{"formula": "CH₃CHCH₂_ad → CH₃CHCH_ad + H_ad on RhSi(011) (MnP-type, Si-terminated, axes b < a < c)", "xc": "harmonic transition-state theory on optB88-vdW//rev-vdW-DF2", "remark": "the same calculation in rev-vdW-DF2 missed its lab check on barriers", "log10 k_f(200 °C) in s⁻¹": 3.8, "log10 k_f(300 °C) in s⁻¹": 5.4, "log10 k_f(400 °C) in s⁻¹": 6.6, "log10 k_b (s⁻¹ per site, unit coverages) at 300 °C": 5.0, "log10 of the reaction probability per gas-surface collision at 300 °C": -3.9}
{"formula": "Hf(NMe2)4 adsorbed on Ru(0001), with a quarter layer of O in hcp hollows (2×2)", "case": "coverage 0.99 × 10¹⁴ cm⁻², molecular state", "xc": "r²SCAN+rVV10", "deformation energy of the surface [eV]": 0.59, "adsorbate preparation energy [eV]": 2.98, "interaction energy between the deformed adsorbate and the deformed surface [eV]": -6.74, "dispersion component of the adsorption energy from the nonlocal correlation functional [eV]": -1.47}
{"formula": "amorphous In-Ga-Zn oxide (In:Ga:Zn = 1:2:1)", "case": "Zn atom (bonded to 5 O; 3.44 Å from the defect) at an O vacancy holding one H (charge +1; as H on metal; the missing O was bonded to 1 In, 2 Ga and 1 Zn; nearest metals Zn at 1.9 Å, In at 2.0 Å, Ga at 2.4 Å, Ga at 2.9 Å and Ga at 3.2 Å)", "xc": "DFT-r2SCAN", "remark": "such values missed their lab check; a learned potential made the glass; includes a lasting rearrangement of the glass; the sign means little, as η is near 1", "⁶⁷Zn C_Q [MHz]": -16.0, "η (EFG)": 0.97}
{"formula": "bare Mo(110) vs. AlN(0001) with θ(NH₂) = 0.75 and θ(NH₃) = 0.25 per top Al atom", "case": "initial uptake of MoO2Cl2 after the inhibitor butylphosphonic acid (100 Pa; a full layer wherever it stays), precursor partial pressure 10 Pa", "xc": "transition-state theory on rev-vdW-DF2//r²SCAN+rVV10 (no better than guessing on published processes)", "remark": "this method missed its lab check on sticking probabilities; first steps on ideal surfaces, not a film's selectivity; the limits are for a further step that takes 1 s or no time; this approach missed its lab check on selectivity", "lower limit of log10 of the uptake-rate ratio Mo(110)/AlN at 250 °C": -25.5, "upper limit of the common logarithm of the uptake rate on Mo(110) divided by that on AlN, 250 °C": -22.3}